DFT results

Cu2Sb2S5, Ti_Sb in a sheet, 1 of 8 replaced; DFT (LDA) (remark: doubtful: the cells may differ in a second way, such as a distortion that only some of them made, so their differences needn't come from the stated change); density of electronic states g(E) within roughly 0.4 eV on either side of the Fermi level 0.514 states/eV per atom
IrZr10Sb5 [C2], V_Sb^{0} (next to 2 Ir and 8 Zr), 32 atoms/cell; DFT-r2SCAN; density of electronic states g(E) within roughly 0.4 eV on either side of the Fermi level 0.809 states/eV per atom
Hf3WPd4Si4 [Pm]; DFT-r2SCAN; density of electronic states g(E) within roughly 0.4 eV on either side of the Fermi level 0.439 states/eV per atom; ΔH_mix relative to WPdSi (Pnma) and HfPdSi (Pnma) 4.994 meV/atom
ZnCu5Sc6 [Cmmm]; DFT-HSE06; density of electronic states g(E) within roughly 0.4 eV on either side of the Fermi level 0.545 states/eV per atom
PbAgCs2Cl6 [I4/m], Br_Cl (site 1 of 2), 1 of 18 replaced; DFT-HSE06; density of electronic states g(E) within roughly 0.4 eV on either side of the Fermi level 0.116 states/eV per atom
Sn2NiCa2 [C2/m], Al_Sn (9-fold site), 1 of 12 replaced; vdW-DF-cx; density of electronic states g(E) within roughly 0.4 eV on either side of the Fermi level 0.576 states/eV per atom
Al6NiCo5 [P2/m], Fe_Al (site 3 of 3), 1 of 18 replaced; r²SCAN+rVV10 (remark: doubtful); density of electronic states g(E) within roughly 0.4 eV on either side of the Fermi level 0.338 states/eV per atom; spin polarisation near the Fermi level 27.17 %; net spin magnetic moment per cell 8.843 μB; max. atomic spin moment ms 3.059 μB
VTa2C2Si [I4mm], Si_Ta^{0} (5-fold site), 30 atoms/cell; r²SCAN-L; density of electronic states g(E) within roughly 0.4 eV on either side of the Fermi level 0.387 states/eV per atom
Ti3AuC [Pm-3m], B substituting for C, 1 in 8; DFT-PBEsol; density of electronic states g(E) within roughly 0.4 eV on either side of the Fermi level 0.674 states/eV per atom
Co2RhNb [P4/mmm]; DFT (LDA); density of electronic states g(E) within roughly 0.4 eV on either side of the Fermi level 0.986 states/eV per atom
TaYN2 [R-3m], Lu_Y, 1 of 7 replaced; DFT-HSE06; density of electronic states g(E) within roughly 0.4 eV on either side of the Fermi level 0.273 states/eV per atom
Au5In [P4/mmm]; r²SCAN+SOC; density of electronic states g(E) within roughly 0.4 eV on either side of the Fermi level 0.328 states/eV per atom
AgAuSn [F-43m], neutral Au-on-Sn antisite, 24-atom cell; DFT-PBEsol; density of electronic states g(E) within roughly 0.4 eV on either side of the Fermi level 0.371 states/eV per atom
AgZr4 [I4/mmm], Zr_i^{0}, 25 atoms/cell; r²SCAN+SOC; density of electronic states g(E) within roughly 0.4 eV on either side of the Fermi level 0.997 states/eV per atom
Pd6NbSc [P4/mmm]; MS1; density of electronic states g(E) within roughly 0.4 eV on either side of the Fermi level 0.400 states/eV per atom
hP12-tungsten diboride; r²SCAN+SOC; density of electronic states g(E) within roughly 0.4 eV on either side of the Fermi level 0.253 states/eV per atom
Al6Ni3Co2Ru [P2/m], In_Al (site 2 of 3), 16.7% In-doped; HISS; density of electronic states g(E) within roughly 0.4 eV on either side of the Fermi level 0.227 states/eV per atom; spin polarisation near the Fermi level 3.97 %; net spin magnetic moment per cell 2.701 μB; max. atomic spin moment ms 1.545 μB
Y4Rh [I-42d], Pd substituting for Rh, 1 in 6; HISS (remark: doubtful); density of electronic states g(E) within roughly 0.4 eV on either side of the Fermi level 0.756 states/eV per atom; max. atomic spin moment ms 0.091 μB
ZnNi6Ti [P4/mmm]; TM; density of electronic states g(E) within roughly 0.4 eV on either side of the Fermi level 0.759 states/eV per atom; spin polarisation near the Fermi level -34.30 %; max. atomic spin moment ms 0.253 μB
CuZr2S4 [I41/amd], Zn_Cu, 1 of 4 replaced; DFT-r2SCAN; density of electronic states g(E) within roughly 0.4 eV on either side of the Fermi level 0.386 states/eV per atom
GaAgMgCa [F-43m], Li_Ag, 1 of 8 replaced; DFT-HSE06; density of electronic states g(E) within roughly 0.4 eV on either side of the Fermi level 0.383 states/eV per atom
Sn2AgTeSe3 [R-3m]; optB88-vdW; density of electronic states g(E) within roughly 0.4 eV on either side of the Fermi level 0.407 states/eV per atom
RhIrSr6 [Amm2], V_Sr^{0} (site 1 of 4), 24 atoms/cell; r²SCAN+D3(BJ); density of electronic states g(E) within roughly 0.4 eV on either side of the Fermi level 0.586 states/eV per atom
Bi2Sn3PdSr3 [P31m], Sn_Bi^{0}, 27 atoms/cell; DFT-HSE06; density of electronic states g(E) within roughly 0.4 eV on either side of the Fermi level 0.386 states/eV per atom